{"compound": "Hf2NbZn", "space_group": "P4/mmm, tetragonal", "method": "r²SCAN", "N(E_F) [per eV per atom]": 0.63}